formula  space group  theory  rigidity modulus [GPa]  elastic modulus [GPa]  negative ratio of transverse to axial strain  ρ [g/cm³]  inverse volume compressibility [GPa]  AU  experiment
TlCuPSe3  P21/c  r2SCAN meta-GGA  9.4  24.8  0.32  5.78  21.9  8.2  -
orthorhombic Mg₃Pt₅  Cmmm  r2SCAN meta-GGA  73.6  193  0.31  14.2  168  0.85  -
Sr2ZnBiP  P21/m  r2SCAN+rVV10  21.0  52.7  0.26  5.22  35.1  0.80  -
SrCr4Se8  R-3m  r2SCAN+rVV10  19.4  49.9  0.29  4.79  35.8  1.7  -
orthorhombic NiFeTa₄O₁₂  Cmmm  r2SCAN+U  91.9  240  0.31  8.28  207  1.2  -
rhombohedral Ti₂Zn₂C  R3̄m  r2SCAN meta-GGA  37.1  100  0.35  5.66  113  9.6  -
monoclinic C₄H₁₄N₂O₆P₂Zn₂  P2₁/c  r2SCAN+rVV10  10.3  27.0  0.31  2.39  22.6  2.7  -
monoclinic Sr₂YMoO₆  C2/m  r2SCAN+U  62.0  163  0.31  5.42  146  0.61  -
orthorhombic Mn₅SiC  Cmcm  r2SCAN meta-GGA  97.4  235  0.21  6.69  130  0.27  Mn5SiC (Cmc21): density 6.67 g/cm³ (X-ray density, X-ray diffraction)
tetragonal ZrPd₂Au  I4/mmm  r2SCAN meta-GGA  69.6  185  0.33  12.4  179  0.51  -
trigonal Zr₃Ag₂Zn₄  P3̄m1  r2SCAN meta-GGA  32.5  89.0  0.37  7.91  112  6.7  -
orthorhombic TbAsS  Pnma  r2SCAN meta-GGA  61.1  149  0.22  7.03  89.6  0.44  -